{"compound": "wurtzite AlN co-doped with Ca (8.33% of cation sites) and Ta (4.17% of cation sites)", "system": "zero stress, one Al42Ca4Ta2N48 special quasirandom structure (SQS), single-domain", "method": "LDA", "remark": "not checked against measurements", "33 component of the piezoelectric stress tensor e [C/m²]": 1.86, "31 component of the piezoelectric stress tensor e [C/m²]": -0.65, "15 component of the piezoelectric stress tensor e [C/m²]": -0.37, "e31,eff of a substrate-clamped thin film [C/m²]": -1.44}
{"compound": "polar orthorhombic (Pca21) ZrO2 with Gd on 12.5% of the cation sites, Ge on 6.25% of the cation sites and compensating vacancies on 3.12% of the O sites", "system": "stress-free, one quasi-random Zr26Gd4Ge2O62 cell, single domain, axis 1 the long one and 3 along the polarization as counted from fluorite", "method": "r2SCAN+rVV10", "remark": "not checked against measurements; the polar phase is strongly distorted; functionals disagree widely", "33 component of the piezoelectric stress tensor e [C/m²]": -0.65}
{"compound": "wurtzite GaN with Mg on 6.25% of the cation sites and compensating vacancies on 2.08% of the N sites", "system": "stress-free, one quasi-random Ga45Mg3N47 cell, single domain", "method": "r2SCAN+rVV10", "remark": "not checked against measurements", "33 component of the piezoelectric stress tensor e [C/m²]": 0.86, "31 component of the piezoelectric stress tensor e [C/m²]": -0.48, "15 component of the piezoelectric stress tensor e [C/m²]": -0.32, "e31,eff of a substrate-clamped thin film [C/m²]": -0.71}
{"compound": "Lu-doped wurtzite AlN with Lu on 8.33% of cation sites", "system": "(0001) monodomain film, in-plane biaxial strain 0%, a single quasi-random Al44Lu4N48 configuration", "method": "r2SCAN+rVV10", "remark": "not checked against measurements", "33 component of the piezoelectric stress tensor e [C/m²]": 1.71, "31 component of the piezoelectric stress tensor e [C/m²]": -0.65, "15 component of the piezoelectric stress tensor e [C/m²]": -0.31, "e31,eff of a substrate-clamped thin film [C/m²]": -1.26}
{"compound": "Lu-doped wurtzite GaN with Lu on 8.33% of cation sites", "system": "(0001) monodomain film, in-plane biaxial strain -3%, a single quasi-random Ga44Lu4N48 configuration", "method": "LDA", "remark": "not checked against measurements", "33 component of the piezoelectric stress tensor e [C/m²]": 0.51, "31 component of the piezoelectric stress tensor e [C/m²]": -0.69, "15 component of the piezoelectric stress tensor e [C/m²]": -0.48, "e31,eff of a substrate-clamped thin film [C/m²]": -0.85}
{"compound": "polar o-ZrO2 co-doped on the cation sublattice with Y (6.25%) and Ta (6.25%)", "system": "at zero stress, single quasirandom Zr28Y2Ta2O64 supercell without domain walls, tensor axes: 1 long axis, 3 along P (P = 0 in fluorite)", "method": "r2SCAN+rVV10", "remark": "not checked against measurements", "33 component of the piezoelectric stress tensor e [C/m²]": -1.70, "31 component of the piezoelectric stress tensor e [C/m²]": -1.75, "32 component of the piezoelectric stress tensor e [C/m²]": -1.86, "15 component of the piezoelectric stress tensor e [C/m²]": -0.25, "24 component of the piezoelectric stress tensor e [C/m²]": 0.76}
{"compound": "La-doped wurtzite Al0.75Sc0.25N with La on 16.7% of cation sites", "system": "zero stress, one Al28Sc12La8N48 special quasirandom structure (SQS), single-domain", "method": "r²SCAN", "remark": "not checked against measurements", "33 component of the piezoelectric stress tensor e [C/m²]": 1.93, "31 component of the piezoelectric stress tensor e [C/m²]": -0.63, "15 component of the piezoelectric stress tensor e [C/m²]": -0.53, "e31,eff of a substrate-clamped thin film [C/m²]": -1.64}
{"compound": "Gd-doped wurtzite GaN with Gd on 25% of cation sites", "system": "zero stress, one Ga36Gd12N48 special quasirandom structure (SQS), single-domain", "method": "LDA", "remark": "not checked against measurements", "33 component of the piezoelectric stress tensor e [C/m²]": 1.53, "31 component of the piezoelectric stress tensor e [C/m²]": -0.65, "15 component of the piezoelectric stress tensor e [C/m²]": -0.36, "e31,eff of a substrate-clamped thin film [C/m²]": -1.36}
{"compound": "polar orthorhombic (Pca21) ZrO2 with Mg on 3.12% of the cation sites and compensating vacancies on 1.56% of the O sites", "system": "(001) film at +2% biaxial strain, one quasi-random Zr31MgO63 cell, single domain, axis 1 the long one and 3 along the polarization as counted from fluorite", "method": "r2SCAN+rVV10", "remark": "not checked against measurements", "33 component of the piezoelectric stress tensor e [C/m²]": -2.07, "31 component of the piezoelectric stress tensor e [C/m²]": -2.81, "32 component of the piezoelectric stress tensor e [C/m²]": -2.12, "15 component of the piezoelectric stress tensor e [C/m²]": -0.51, "24 component of the piezoelectric stress tensor e [C/m²]": 0.55}
{"compound": "wurtzite GaN co-doped with Ca (16.7% of cation sites) and Nb (8.33% of cation sites)", "system": "zero stress, one Ga36Ca8Nb4N48 special quasirandom structure (SQS), single-domain", "method": "LDA", "remark": "not checked against measurements", "33 component of the piezoelectric stress tensor e [C/m²]": 1.19, "31 component of the piezoelectric stress tensor e [C/m²]": -0.46, "15 component of the piezoelectric stress tensor e [C/m²]": -0.33, "e31,eff of a substrate-clamped thin film [C/m²]": -0.99}
{"compound": "polar orthorhombic ZrO2 (space group 29) with a cation-site Ti fraction of 6.25%", "system": "(001) layer strained biaxially by -3%, random alloy modelled by a single Zr30Ti2O64 SQS, no domain walls, long axis as 1 and polarization direction as 3, fluorite taken as the nonpolar reference", "method": "LDA", "remark": "not checked against measurements; functionals disagree widely", "33 component of the piezoelectric stress tensor e [C/m²]": -0.77}
{"compound": "Gd-doped wurtzite GaN with Gd on 8.33% of cation sites", "system": "(0001) monodomain film, in-plane biaxial strain +2%, a single quasi-random Ga44Gd4N48 configuration", "method": "LDA", "remark": "not checked against measurements", "33 component of the piezoelectric stress tensor e [C/m²]": 1.41, "31 component of the piezoelectric stress tensor e [C/m²]": -0.36, "15 component of the piezoelectric stress tensor e [C/m²]": -0.21, "e31,eff of a substrate-clamped thin film [C/m²]": -0.82}
{"compound": "wurtzite AlN co-doped with Zn (8.33% of cation sites) and Hf (8.33% of cation sites)", "system": "(0001) monodomain film, in-plane biaxial strain +2%, a single quasi-random Al40Zn4Hf4N48 configuration", "method": "GGA-PBEsol", "remark": "not checked against measurements", "33 component of the piezoelectric stress tensor e [C/m²]": 2.37, "31 component of the piezoelectric stress tensor e [C/m²]": -0.59, "15 component of the piezoelectric stress tensor e [C/m²]": -0.20, "e31,eff of a substrate-clamped thin film [C/m²]": -1.68}
{"compound": "polar orthorhombic (Pca2_1) HfO2, Gd on 6.25% of cation sites, Si on 3.12% of cation sites, compensating O vacancies on 1.56% of O sites", "system": "at zero stress, single quasirandom Hf29Gd2SiO63 supercell without domain walls, tensor axes: 1 long axis, 3 along P (P = 0 in fluorite)", "method": "r2SCAN+rVV10", "remark": "not checked against measurements", "33 component of the piezoelectric stress tensor e [C/m²]": -0.81, "31 component of the piezoelectric stress tensor e [C/m²]": -0.78, "32 component of the piezoelectric stress tensor e [C/m²]": -0.94, "15 component of the piezoelectric stress tensor e [C/m²]": 0.06, "24 component of the piezoelectric stress tensor e [C/m²]": 0.74}
{"compound": "Sb-doped wurtzite GaN with Sb on 25% of cation sites", "system": "zero stress, one Ga36Sb12N48 special quasirandom structure (SQS), single-domain", "method": "r2SCAN+rVV10", "remark": "not checked against measurements; functionals disagree widely", "33 component of the piezoelectric stress tensor e [C/m²]": -0.31}
{"compound": "polar orthorhombic ZrO2 (space group 29) with a cation-site Ce fraction of 9.38%", "system": "at zero stress, single quasirandom Zr29Ce3O64 supercell without domain walls, tensor axes: 1 long axis, 3 along P (P = 0 in fluorite)", "method": "r²SCAN", "remark": "not checked against measurements", "33 component of the piezoelectric stress tensor e [C/m²]": -1.60, "31 component of the piezoelectric stress tensor e [C/m²]": -1.84, "32 component of the piezoelectric stress tensor e [C/m²]": -1.83, "15 component of the piezoelectric stress tensor e [C/m²]": -0.25, "24 component of the piezoelectric stress tensor e [C/m²]": 0.74}
{"compound": "HfO2 in the polar orthorhombic Pca2_1 phase", "system": "coherently strained (011) film, 0% biaxial, single ferroelectric domain, 1-axis long, 3-axis parallel to the fluorite-referenced polarization", "method": "r2SCAN+rVV10", "remark": "not checked against measurements", "33 component of the piezoelectric stress tensor e [C/m²]": -1.40, "31 component of the piezoelectric stress tensor e [C/m²]": -1.56, "32 component of the piezoelectric stress tensor e [C/m²]": -1.44, "15 component of the piezoelectric stress tensor e [C/m²]": -0.23, "24 component of the piezoelectric stress tensor e [C/m²]": 0.64}
{"compound": "polar orthorhombic (Pca21) ZrO2 with Mg on 3.12% of the cation sites and compensating vacancies on 1.56% of the O sites", "system": "stress-free, one quasi-random Zr31MgO63 cell, single domain, axis 1 the long one and 3 along the polarization as counted from fluorite", "method": "r2SCAN+rVV10", "remark": "not checked against measurements", "33 component of the piezoelectric stress tensor e [C/m²]": -1.47, "31 component of the piezoelectric stress tensor e [C/m²]": -1.49, "32 component of the piezoelectric stress tensor e [C/m²]": -1.84, "15 component of the piezoelectric stress tensor e [C/m²]": -0.24, "24 component of the piezoelectric stress tensor e [C/m²]": 0.71}
{"compound": "ZrO2 in the polar orthorhombic Pca2_1 phase", "system": "coherently strained (001) film, -2% biaxial, single ferroelectric domain, 1-axis long, 3-axis parallel to the fluorite-referenced polarization", "method": "LDA", "remark": "not checked against measurements", "33 component of the piezoelectric stress tensor e [C/m²]": -1.19, "31 component of the piezoelectric stress tensor e [C/m²]": -0.64, "32 component of the piezoelectric stress tensor e [C/m²]": -1.85, "15 component of the piezoelectric stress tensor e [C/m²]": -0.02, "24 component of the piezoelectric stress tensor e [C/m²]": 0.90}
{"compound": "polar orthorhombic (Pca2_1) Hf0.5Zr0.5O2, Al on 12.5% of cation sites, Ce on 6.25% of cation sites, compensating O vacancies on 3.12% of O sites", "system": "at zero stress, single quasirandom Hf13Zr13Al4Ce2O62 supercell without domain walls, tensor axes: 1 long axis, 3 along P (P = 0 in fluorite)", "method": "GGA-PBEsol", "remark": "not checked against measurements", "33 component of the piezoelectric stress tensor e [C/m²]": -2.09, "31 component of the piezoelectric stress tensor e [C/m²]": -1.33, "32 component of the piezoelectric stress tensor e [C/m²]": -2.24, "15 component of the piezoelectric stress tensor e [C/m²]": -0.05, "24 component of the piezoelectric stress tensor e [C/m²]": 0.76}
{"compound": "wurtzite GaN doped with Zr (12.5% of cation sites), charge-compensated by cation vacancies (4.17% of cation sites)", "system": "zero stress, one Ga40Zr6N48 special quasirandom structure (SQS), single-domain", "method": "GGA-PBEsol", "remark": "not checked against measurements", "33 component of the piezoelectric stress tensor e [C/m²]": 1.52, "31 component of the piezoelectric stress tensor e [C/m²]": -0.40, "15 component of the piezoelectric stress tensor e [C/m²]": -0.25, "e31,eff of a substrate-clamped thin film [C/m²]": -0.96}
{"compound": "Pca2₁ ZrO2 with 3.12% Ta on cation sites and 1.56% N on anion sites", "system": "at zero stress, single quasirandom Zr31TaO63N supercell without domain walls, tensor axes: 1 long axis, 3 along P (P = 0 in fluorite)", "method": "HSE", "remark": "not checked against measurements", "33 component of the piezoelectric stress tensor e [C/m²]": -1.41, "31 component of the piezoelectric stress tensor e [C/m²]": -2.19, "32 component of the piezoelectric stress tensor e [C/m²]": -1.87, "15 component of the piezoelectric stress tensor e [C/m²]": -0.36, "24 component of the piezoelectric stress tensor e [C/m²]": 0.67}
{"compound": "polar o-HfO2 co-doped on the cation sublattice with Ba (3.12%) and Nb (6.25%)", "system": "at zero stress, single quasirandom Hf29Nb2BaO64 supercell without domain walls, tensor axes: 1 long axis, 3 along P (P = 0 in fluorite)", "method": "HSE", "remark": "not checked against measurements", "33 component of the piezoelectric stress tensor e [C/m²]": -1.43, "31 component of the piezoelectric stress tensor e [C/m²]": -2.44, "32 component of the piezoelectric stress tensor e [C/m²]": -1.57, "15 component of the piezoelectric stress tensor e [C/m²]": -0.31, "24 component of the piezoelectric stress tensor e [C/m²]": 0.67}
{"compound": "Pca2₁ Hf0.5Zr0.5O2 with 3.12% La on cation sites and 1.56% F on anion sites", "system": "at zero stress, single quasirandom Zr16Hf15LaO63F supercell without domain walls, tensor axes: 1 long axis, 3 along P (P = 0 in fluorite)", "method": "r2SCAN+rVV10", "remark": "not checked against measurements", "33 component of the piezoelectric stress tensor e [C/m²]": -1.60, "31 component of the piezoelectric stress tensor e [C/m²]": -1.68, "32 component of the piezoelectric stress tensor e [C/m²]": -1.64, "15 component of the piezoelectric stress tensor e [C/m²]": -0.26, "24 component of the piezoelectric stress tensor e [C/m²]": 0.70}
{"compound": "wz-GaN with Sc on 41.7% of all cation sites, ordered into alternate cation layers along c", "system": "unstrained single-domain Ga28Sc20N48 supercell", "method": "LDA", "remark": "not checked against measurements", "33 component of the piezoelectric stress tensor e [C/m²]": 1.53, "31 component of the piezoelectric stress tensor e [C/m²]": -0.43, "15 component of the piezoelectric stress tensor e [C/m²]": -0.32, "e31,eff of a substrate-clamped thin film [C/m²]": -1.27}
{"compound": "wurtzite Al0.67Sc0.33N with La on 8.33% of the cation sites", "system": "(0001) film at -1% biaxial strain, one quasi-random Al28Sc16La4N48 cell, single domain", "method": "GGA-PBEsol", "remark": "not checked against measurements", "33 component of the piezoelectric stress tensor e [C/m²]": 2.30, "31 component of the piezoelectric stress tensor e [C/m²]": -0.66, "15 component of the piezoelectric stress tensor e [C/m²]": -0.52, "e31,eff of a substrate-clamped thin film [C/m²]": -1.98}
{"compound": "wurtzite AlN doped with Si (18.8% of cation sites), charge-compensated by cation vacancies (6.25% of cation sites)", "system": "zero stress, one Al36Si9N48 special quasirandom structure (SQS), single-domain", "method": "HSE", "remark": "not checked against measurements", "33 component of the piezoelectric stress tensor e [C/m²]": 1.53, "31 component of the piezoelectric stress tensor e [C/m²]": -0.60, "15 component of the piezoelectric stress tensor e [C/m²]": -0.30, "e31,eff of a substrate-clamped thin film [C/m²]": -1.04}
{"compound": "Pca2₁ HfO2 with 3.12% La on cation sites and 1.56% F on anion sites", "system": "at zero stress, single quasirandom Hf31LaO63F supercell without domain walls, tensor axes: 1 long axis, 3 along P (P = 0 in fluorite)", "method": "HSE", "remark": "not checked against measurements", "33 component of the piezoelectric stress tensor e [C/m²]": -1.33, "31 component of the piezoelectric stress tensor e [C/m²]": -1.87, "32 component of the piezoelectric stress tensor e [C/m²]": -1.36, "15 component of the piezoelectric stress tensor e [C/m²]": -0.30, "24 component of the piezoelectric stress tensor e [C/m²]": 0.53}
{"compound": "Pca2₁ ZrO2 with 3.12% Al on cation sites and 1.56% F on anion sites", "system": "at zero stress, single quasirandom Zr31AlO63F supercell without domain walls, tensor axes: 1 long axis, 3 along P (P = 0 in fluorite)", "method": "r²SCAN", "remark": "not checked against measurements", "33 component of the piezoelectric stress tensor e [C/m²]": -1.48, "31 component of the piezoelectric stress tensor e [C/m²]": -2.16, "32 component of the piezoelectric stress tensor e [C/m²]": -1.93, "15 component of the piezoelectric stress tensor e [C/m²]": -0.38, "24 component of the piezoelectric stress tensor e [C/m²]": 0.71}
{"compound": "polar orthorhombic (Pca21) HfO2 with Nd on 18.8% of the cation sites and compensating vacancies on 4.69% of the O sites", "system": "stress-free, one quasi-random Hf26Nd6O61 cell, single domain, axis 1 the long one and 3 along the polarization as counted from fluorite", "method": "r2SCAN+rVV10", "remark": "not checked against measurements; the polar phase is strongly distorted", "33 component of the piezoelectric stress tensor e [C/m²]": -0.81, "31 component of the piezoelectric stress tensor e [C/m²]": -0.82, "32 component of the piezoelectric stress tensor e [C/m²]": -0.61, "15 component of the piezoelectric stress tensor e [C/m²]": 0.12, "24 component of the piezoelectric stress tensor e [C/m²]": 0.43}
{"compound": "wurtzite AlN co-doped with B (4.17% of cation sites) and Y (4.17% of cation sites)", "system": "zero stress, one Al44B2Y2N48 special quasirandom structure (SQS), single-domain", "method": "LDA", "remark": "not checked against measurements", "33 component of the piezoelectric stress tensor e [C/m²]": 1.69, "31 component of the piezoelectric stress tensor e [C/m²]": -0.66, "15 component of the piezoelectric stress tensor e [C/m²]": -0.39, "e31,eff of a substrate-clamped thin film [C/m²]": -1.24}
{"compound": "B-doped wurtzite Al0.67Sc0.33N with B on 16.7% of cation sites", "system": "(0001) monodomain film, in-plane biaxial strain -3%, a single quasi-random Al24Sc16B8N48 configuration", "method": "r²SCAN", "remark": "not checked against measurements", "33 component of the piezoelectric stress tensor e [C/m²]": 1.17, "31 component of the piezoelectric stress tensor e [C/m²]": -0.82, "15 component of the piezoelectric stress tensor e [C/m²]": -0.40, "e31,eff of a substrate-clamped thin film [C/m²]": -1.39}